Relaxed structures from a DFT study of Ta on Si's site at the perfect screw dislocation in Si (Fd-3m)

They can include metastable forms and reference structures, such as a clean host or a free molecule. Learned potentials proposed many of the starting structures, and made any amorphous part.

The defect in the dipole's cell (Si575Ta, net moment 1 μB), relaxed in r2SCAN:
576
Lattice="20.3435 -18.8596 1.9249 19.8426 18.8596 -1.9245 0 0 15.3992" pbc="T T T"
Si 28.886 9.813 -0.958
Si 13.287 8.967 -0.686
Si 26.653 9.072 -0.735
Si 13.281 6.611 -0.622
Si 24.412 13.007 -0.576
Si 17.763 5.878 -0.458
Si 24.437 5.926 -0.531
Si 19.973 9.04 -0.491
Si 15.506 9.773 -0.549
Si 22.194 9.845 -0.535
Si 15.505 12.131 -0.518
Si 22.188 12.203 -0.485
Si 19.981 6.684 -0.448
Si 17.723 12.934 -0.444
Si 17.791 3.524 -0.318
Si 17.702 15.288 -0.314
Si 19.912 16.105 -0.294
Si 15.733 0.368 -0.026
Si 39.064 0.389 0.004
Si 19.851 18.457 -0.05
Si 13.57 -0.451 0.05
Si 5.598 0.44 0.078
Si 28.788 0.537 0.287
Si 24.656 -3.485 0.402
Si 13.502 -2.81 0.36
Si 5.489 2.784 0.357
Si 34.522 3.468 0.385
Si 26.876 -2.684 0.544
Si 32.304 2.646 0.509
Si 11.318 -3.702 0.643
Si 7.72 3.509 0.608
Si 11.304 -6.021 0.717
Si 7.714 5.883 0.706
Si 29.147 -6.67 0.844
Si 30.013 6.67 0.844
Si 29.15 -9.034 0.922
Si 30.016 9.029 0.919
Si 9.053 -6.687 1.042
Si 9.931 9.018 0.977
Si 9.928 6.653 1.054
Si 31.362 -5.9 1.189
Si 27.75 3.686 1.246
Si 27.762 6.005 1.17
Si 12.165 9.762 1.195
Si 25.544 9.847 1.238
Si 31.353 -3.525 1.283
Si 14.41 5.847 1.349
Si 25.544 12.211 1.299
Si 6.763 -2.665 1.376
Si 12.204 2.679 1.352
Si 16.632 6.647 1.442
Si 23.323 6.707 1.405
Si 16.627 9.003 1.392
Si 23.316 9.064 1.373
Si 18.846 9.807 1.433
Si 14.382 12.914 1.395
Si 4.545 -3.489 1.497
Si 33.585 -2.802 1.531
Si 25.565 2.796 1.531
Si 14.425 3.489 1.495
Si 21.103 5.904 1.484
Si 18.838 12.162 1.476
Si 21.056 12.968 1.464
Si 10.286 -0.549 1.602
Si 18.915 2.737 1.641
Si 21.127 3.548 1.618
Si 21.028 15.322 1.602
Si 33.475 -0.457 1.807
Si 25.5 0.438 1.842
Si 23.336 -0.377 1.921
Si 2.2 0.412 1.901
Si 12.404 0.355 1.884
Si 18.988 0.387 1.907
Si 35.7 0.36 1.906
Si 16.78 -0.426 1.958
Si 6.677 -0.34 2.025
Si 19.16 -16.116 2.172
Si 21.378 -15.307 2.198
Si 21.279 -3.534 2.216
Si 16.829 -2.777 2.19
Si 21.365 -12.947 2.335
Si 14.617 -3.586 2.292
Si 23.491 -2.718 2.261
Si 35.657 2.704 2.259
Si 4.366 3.574 2.284
Si 16.878 -12.221 2.368
Si 23.583 -12.141 2.408
Si 16.826 -9.863 2.434
Si 19.075 -6.658 2.361
Si 14.627 -5.941 2.421
Si 21.307 -5.886 2.363
Si 14.655 -13.027 2.46
Si 23.642 -9.784 2.485
Si 19.015 -9.006 2.48
Si 25.803 -6.622 2.526
Si 10.154 -2.773 2.51
Si 12.406 -9.09 2.621
Si 25.843 -8.977 2.614
Si 12.413 -6.741 2.63
Si 28.046 -3.49 2.589
Si 31.151 3.48 2.554
Si 28.037 -5.858 2.71
Si 8.815 2.868 2.655
Si 31.149 5.845 2.693
Si 28.803 0.561 2.809
Si 8.711 0.562 2.93
Si 28.888 9.828 2.899
Si 7.933 -5.869 3.033
Si 11.061 5.851 3.047
Si 32.51 -6.747 3.112
Si 28.904 2.867 3.085
Si 26.659 9.073 3.144
Si 7.946 -3.5 3.152
Si 30.252 -2.768 3.231
Si 11.062 3.484 3.185
Si 13.285 6.637 3.234
Si 26.66 6.716 3.156
Si 13.28 8.999 3.171
Si 24.437 5.933 3.329
Si 15.506 9.782 3.301
Si 22.19 9.837 3.312
Si 15.498 12.138 3.332
Si 24.409 12.995 3.261
Si 34.713 -3.59 3.448
Si 17.757 5.87 3.389
Si 19.976 6.677 3.398
Si 19.969 9.033 3.355
Si 22.186 12.194 3.361
Si 17.717 12.941 3.408
Si 3.396 -2.721 3.479
Si 15.563 2.701 3.477
Si 17.78 3.514 3.528
Si 24.454 3.579 3.455
Si 17.693 15.297 3.539
Si 36.925 -2.785 3.55
Si 22.244 2.77 3.565
Si 19.905 16.107 3.56
Si 26.769 -0.339 3.714
Si 3.244 -0.381 3.816
Si 36.875 -0.431 3.78
Si 15.604 0.36 3.833
Si 22.291 0.421 3.835
Si 39.082 0.385 3.829
Si 19.832 18.457 3.824
Si 13.38 -0.457 3.932
Si 20.101 -0.397 3.863
Si 5.408 0.435 3.897
Si 32.5 0.357 3.855
Si 22.5 -16.098 4.097
Si 18.032 -15.343 4.131
Si 17.944 -3.544 4.139
Si 20.162 -2.747 4.111
Si 30.381 -0.546 4.138
Si 24.639 -3.484 4.248
Si 13.488 -2.802 4.21
Si 5.476 2.794 4.209
Si 34.52 3.488 4.246
Si 18.007 -12.986 4.269
Si 24.694 -12.931 4.337
Si 20.225 -12.173 4.256
Si 20.234 -9.817 4.327
Si 15.751 -6.721 4.335
Si 22.443 -6.653 4.307
Si 17.961 -5.891 4.276
Si 13.535 -12.243 4.432
Si 15.728 -9.08 4.376
Si 22.458 -9.01 4.358
Si 24.666 -5.846 4.403
Si 26.858 -2.664 4.366
Si 32.298 2.681 4.387
Si 26.918 -12.15 4.512
Si 13.517 -9.889 4.507
Si 26.946 -9.795 4.546
Si 11.257 -3.526 4.458
Si 7.661 3.684 4.496
Si 11.263 -5.901 4.554
Si 7.675 6.003 4.574
Si 29.154 -6.683 4.701
Si 30.016 6.651 4.685
Si 29.165 -9.042 4.784
Si 9.944 9.025 4.836
Si 30.009 9.014 4.766
Si 9.048 -6.668 4.901
Si 9.927 6.667 4.901
Si 31.405 -6.019 5.024
Si 27.801 5.884 5.034
Si 31.415 -3.7 5.097
Si 27.809 3.509 5.131
Si 12.168 9.778 5.077
Si 25.526 9.871 5.086
Si 6.773 -2.699 5.195
Si 12.215 2.65 5.229
Si 14.41 5.835 5.196
Si 16.627 9.001 5.24
Si 23.309 9.067 5.223
Si 25.529 12.225 5.152
Si 4.553 -3.509 5.332
Si 14.433 3.473 5.348
Si 21.095 5.908 5.333
Si 16.632 6.642 5.292
Si 23.313 6.71 5.257
Si 18.849 9.805 5.281
Si 18.843 12.162 5.321
Si 14.384 12.914 5.255
Si 21.063 12.97 5.31
Si 33.599 -2.811 5.379
Si 25.578 2.787 5.382
Si 21.04 15.326 5.446
Si 8.692 0.531 5.45
Si 18.906 2.74 5.487
Si 21.117 3.554 5.465
Si 33.664 -0.452 5.688
Si 6.574 -0.375 5.729
Si 18.967 0.389 5.735
Si 25.689 0.443 5.66
Si 16.775 -0.423 5.765
Si 23.463 -0.372 5.763
Si 2.197 0.412 5.799
Si 35.829 0.361 5.764
Si 12.301 0.325 5.878
Si 19.167 -16.124 6.017
Si 21.379 -15.314 6.039
Si 16.818 -2.77 6.038
Si 14.611 -3.591 6.138
Si 21.29 -3.527 6.068
Si 23.506 -2.714 6.119
Si 35.676 2.702 6.101
Si 4.359 3.574 6.138
Si 21.354 -12.956 6.169
Si 16.883 -12.21 6.219
Si 19.102 -9.045 6.243
Si 19.093 -6.687 6.195
Si 21.314 -5.883 6.208
Si 14.661 -13.014 6.319
Si 23.574 -12.153 6.256
Si 16.878 -9.852 6.271
Si 23.571 -9.796 6.298
Si 14.627 -5.946 6.263
Si 12.393 -9.089 6.448
Si 25.8 -9.015 6.431
Si 12.404 -6.731 6.432
Si 25.79 -6.652 6.366
Si 28.01 -3.5 6.41
Si 8.825 2.753 6.361
Si 31.122 3.481 6.432
Si 10.162 -2.883 6.503
Si 28.014 -5.867 6.551
Si 31.133 5.85 6.551
Si 30.36 -0.578 6.658
Si 28.878 9.814 6.741
Si 10.267 -0.578 6.781
Si 7.915 -5.863 6.892
Si 30.258 -2.884 6.936
Si 11.046 5.846 6.89
Si 32.506 -6.726 7.012
Si 7.915 -3.498 7.031
Si 11.031 3.478 7.007
Si 26.649 6.724 6.958
Si 13.29 8.966 7.017
Si 26.647 9.073 6.965
Si 28.914 2.756 7.077
Si 13.282 6.611 7.078
Si 24.411 13.007 7.124
Si 17.763 5.879 7.242
Si 24.435 5.926 7.169
Si 19.972 9.041 7.208
Si 15.508 9.773 7.152
Si 22.193 9.845 7.165
Si 15.504 12.13 7.182
Si 22.188 12.203 7.215
Si 34.709 -3.592 7.304
Si 3.417 -2.729 7.316
Si 15.579 2.714 7.337
Si 24.448 3.572 7.3
Si 19.981 6.684 7.252
Si 17.722 12.932 7.256
Si 36.919 -2.784 7.411
Si 22.236 2.767 7.405
Si 17.791 3.525 7.383
Si 17.701 15.286 7.385
Si 19.912 16.1 7.405
Si 32.394 0.322 7.56
Si 22.287 0.415 7.637
Si 19.852 18.45 7.648
Si 3.377 -0.389 7.666
Si 20.08 -0.401 7.688
Si 26.665 -0.372 7.708
Si 36.873 -0.435 7.678
Si 15.731 0.375 7.676
Si 39.062 0.383 7.703
Si 13.569 -0.449 7.751
Si 5.599 0.438 7.775
Si 22.491 -16.094 7.952
Si 18.042 -15.339 7.976
Si 17.941 -3.561 7.977
Si 20.153 -2.752 7.955
Si 28.784 0.532 7.987
Si 18.014 -12.985 8.116
Si 20.232 -12.181 8.104
Si 17.964 -5.92 8.111
Si 24.645 -3.504 8.101
Si 13.5 -2.809 8.061
Si 5.49 2.783 8.053
Si 34.524 3.469 8.084
Si 24.69 -12.929 8.194
Si 20.226 -9.825 8.156
Si 15.75 -9.081 8.212
Si 22.446 -9.019 8.207
Si 15.744 -6.724 8.184
Si 22.438 -6.663 8.156
Si 24.661 -5.863 8.249
Si 26.866 -2.696 8.243
Si 32.306 2.647 8.207
Si 13.523 -12.231 8.283
Si 13.52 -9.866 8.345
Si 11.316 -3.701 8.343
Si 7.721 3.507 8.306
Si 26.906 -12.13 8.407
Si 26.911 -9.779 8.405
Si 11.302 -6.02 8.417
Si 7.714 5.882 8.404
Si 29.146 -6.671 8.545
Si 30.01 6.668 8.542
Si 29.148 -9.035 8.625
Si 30.01 9.027 8.614
Si 9.051 -6.687 8.742
Si 9.93 9.016 8.675
Si 9.928 6.652 8.753
Si 31.36 -5.901 8.889
Si 27.748 3.683 8.945
Si 27.759 6.003 8.869
Si 12.165 9.761 8.895
Si 25.542 9.848 8.939
Si 31.351 -3.527 8.983
Si 25.543 12.212 8.999
Si 6.763 -2.665 9.076
Si 12.205 2.679 9.052
Si 14.41 5.848 9.05
Si 16.633 6.647 9.142
Si 23.322 6.708 9.105
Si 16.628 9.003 9.093
Si 23.315 9.065 9.073
Si 18.848 9.807 9.134
Si 14.38 12.911 9.095
Si 4.545 -3.489 9.197
Si 33.583 -2.804 9.23
Si 25.564 2.793 9.23
Si 14.424 3.491 9.196
Si 21.103 5.904 9.184
Si 18.838 12.162 9.176
Si 21.056 12.967 9.164
Si 10.285 -0.549 9.302
Si 18.915 2.738 9.341
Si 21.126 3.548 9.317
Si 21.029 15.32 9.302
Si 33.473 -0.46 9.507
Si 25.498 0.435 9.542
Si 23.334 -0.382 9.62
Si 2.205 0.393 9.589
Si 12.404 0.356 9.584
Si 18.987 0.388 9.607
Si 35.697 0.356 9.605
Si 16.779 -0.423 9.655
Si 6.677 -0.34 9.724
Si 19.159 -16.125 9.871
Si 21.371 -15.313 9.891
Si 21.277 -3.54 9.914
Si 16.826 -2.774 9.884
Si 21.348 -12.956 10.022
Si 19.086 -6.702 10.044
Si 14.617 -3.587 9.99
Si 23.488 -2.724 9.96
Si 35.654 2.7 9.959
Si 4.365 3.568 9.978
Si 16.879 -12.223 10.065
Si 23.566 -12.15 10.108
Si 16.869 -9.865 10.122
Si 19.093 -9.062 10.073
Si 14.628 -5.942 10.119
Si 21.305 -5.895 10.055
Si 14.655 -13.028 10.158
Si 23.565 -9.791 10.15
Si 25.79 -6.629 10.221
Si 10.152 -2.773 10.211
Si 12.398 -9.091 10.312
Si 25.786 -8.984 10.285
Si 12.412 -6.742 10.328
Si 28.039 -3.497 10.287
Si 31.15 3.478 10.252
Si 28.027 -5.864 10.408
Si 8.815 2.868 10.354
Si 31.146 5.843 10.391
Si 28.801 0.559 10.508
Si 8.71 0.562 10.63
Si 28.888 9.827 10.597
Si 7.932 -5.868 10.733
Si 11.06 5.85 10.746
Si 32.509 -6.749 10.812
Si 28.903 2.864 10.783
Si 26.659 9.072 10.843
Si 7.945 -3.499 10.852
Si 30.247 -2.773 10.929
Si 11.062 3.484 10.884
Si 13.284 6.637 10.934
Si 26.66 6.715 10.856
Si 13.28 8.999 10.871
Si 24.437 5.932 11.028
Si 15.506 9.781 11.001
Si 22.191 9.838 11.013
Si 15.498 12.137 11.032
Si 24.408 12.997 10.963
Si 34.711 -3.594 11.148
Si 17.757 5.87 11.09
Si 19.976 6.677 11.098
Si 19.97 9.033 11.056
Si 22.187 12.195 11.062
Si 17.717 12.941 11.108
Si 36.923 -2.79 11.249
Si 3.396 -2.722 11.18
Si 15.564 2.701 11.177
Si 17.78 3.514 11.228
Si 24.454 3.577 11.154
Si 17.693 15.296 11.239
Si 22.244 2.768 11.264
Si 19.905 16.106 11.261
Si 26.767 -0.342 11.413
Si 3.243 -0.382 11.516
Si 36.872 -0.438 11.478
Si 15.604 0.359 11.532
Si 22.291 0.418 11.533
Si 39.08 0.376 11.527
Si 19.832 18.456 11.525
Si 13.38 -0.458 11.631
Si 20.101 -0.401 11.561
Si 5.407 0.434 11.596
Si 32.496 0.353 11.555
Si 22.508 -16.126 11.773
Si 18.03 -15.352 11.83
Si 17.945 -3.554 11.822
Si 20.162 -2.752 11.808
Si 30.377 -0.551 11.836
Si 24.635 -3.488 11.947
Si 13.488 -2.802 11.908
Si 5.475 2.793 11.906
Si 34.514 3.482 11.945
Si 18.004 -12.995 11.967
Si 24.691 -12.936 12.033
Si 20.226 -12.197 11.957
Si 20.223 -9.838 11.99
Si 15.723 -9.084 12.047
Si 15.749 -6.726 12.032
Si 22.437 -6.659 12.006
Si 17.962 -5.904 11.951
Si 13.531 -12.246 12.128
Si 22.439 -9.017 12.061
Si 24.66 -5.851 12.102
Si 26.855 -2.667 12.065
Si 32.294 2.677 12.086
Si 26.914 -12.153 12.206
Si 13.513 -9.892 12.189
Si 26.919 -9.798 12.221
Si 11.257 -3.526 12.157
Si 7.659 3.685 12.194
Si 11.263 -5.901 12.253
Si 7.673 6.004 12.27
Si 29.147 -6.686 12.398
Si 30.017 6.65 12.384
Si 29.146 -9.044 12.471
Si 9.935 9.026 12.527
Si 30.013 9.014 12.461
Si 9.048 -6.669 12.6
Si 9.925 6.668 12.598
Si 31.4 -6.023 12.723
Si 27.802 5.883 12.733
Si 31.41 -3.705 12.796
Si 27.81 3.509 12.83
Si 12.163 9.778 12.773
Si 25.529 9.871 12.787
Si 6.773 -2.698 12.896
Si 12.214 2.65 12.929
Si 14.41 5.834 12.896
Si 16.628 9.001 12.94
Si 23.311 9.066 12.924
Si 25.53 12.224 12.853
Si 4.552 -3.506 13.035
Si 14.433 3.472 13.048
Si 21.096 5.907 13.033
Si 16.632 6.642 12.992
Si 23.314 6.709 12.956
Si 18.849 9.806 12.981
Si 18.843 12.163 13.021
Si 14.383 12.914 12.955
Si 21.063 12.971 13.011
Si 33.595 -2.817 13.078
Si 25.579 2.787 13.081
Si 21.04 15.327 13.147
Si 8.691 0.531 13.151
Si 18.907 2.737 13.186
Si 21.117 3.553 13.164
Si 33.658 -0.461 13.387
Si 6.572 -0.374 13.429
Si 18.968 0.386 13.433
Si 25.689 0.443 13.359
Si 16.777 -0.43 13.46
Si 23.463 -0.371 13.462
Si 35.823 0.348 13.462
Si 2.198 0.409 13.502
Si 12.301 0.325 13.578
Si 19.164 -16.137 13.714
Si 21.393 -15.369 13.711
Si 16.822 -2.779 13.728
Si 21.376 -13.03 13.833
Si 19.028 -9.006 13.841
Si 14.612 -3.592 13.835
Si 21.29 -3.529 13.768
Si 23.506 -2.712 13.818
Si 35.661 2.684 13.8
Si 4.361 3.571 13.837
Si 16.873 -12.216 13.91
Si 19.081 -6.658 13.888
Si 21.315 -5.886 13.907
Si 14.654 -13.019 14.017
Si 23.574 -12.171 13.957
Si 16.832 -9.859 13.956
Si 23.575 -9.814 13.984
Si 14.626 -5.947 13.96
Si 12.398 -9.09 14.14
Si 25.801 -9.022 14.123
Si 12.404 -6.733 14.13
Si 25.784 -6.656 14.066
Si 28.008 -3.502 14.11
Si 8.823 2.754 14.061
Si 31.123 3.482 14.132
Si 10.163 -2.883 14.203
Si 28.01 -5.87 14.251
Si 31.134 5.851 14.25
Si 30.358 -0.58 14.357
Si 10.267 -0.578 14.48
Si 7.916 -5.864 14.592
Si 30.256 -2.886 14.635
Si 11.044 5.846 14.589
Si 32.504 -6.727 14.71
Si 7.916 -3.498 14.731
Si 11.03 3.479 14.706
Si 26.651 6.724 14.658
Si 28.916 2.759 14.777
Si 34.71 -3.592 15.004
Si 3.415 -2.724 15.021
Si 15.58 2.709 15.035
Si 24.449 3.572 14.999
Si 36.92 -2.783 15.111
Si 22.237 2.767 15.104
Si 32.393 0.321 15.26
Si 22.287 0.415 15.337
Si 3.374 -0.381 15.374
Si 20.081 -0.402 15.387
Si 26.669 -0.363 15.407
Si 36.874 -0.433 15.378
Si 22.493 -16.097 15.653
Si 18.024 -15.364 15.672
Si 17.939 -3.557 15.676
Si 20.153 -2.752 15.654
Si 17.978 -13.015 15.81
Si 20.229 -12.34 15.757
Si 17.957 -5.911 15.813
Si 24.696 -12.933 15.894
Ta 20.253 -9.845 15.864
Si 15.737 -9.077 15.909
Si 22.595 -8.964 15.947
Si 15.74 -6.721 15.884
Si 22.457 -6.622 15.862
Si 13.523 -12.23 15.983
Si 13.514 -9.865 16.046
Si 24.679 -5.837 15.953
Si 26.91 -12.13 16.107
Si 26.916 -9.779 16.105
